Calculated properties

formula  symmetry  system  method  remark  ionization potential [eV]
MgRh2SnO6  R3  (10-11) surface, ending in half a plane of O over Mg, O and O, from the bulk band edges  HSE  -  5.51
Tm(NO3)3  P21/c  (100) surface, ending in O over O and N, from the bulk band edges  r2SCAN+rVV10  4f levels left out  8.63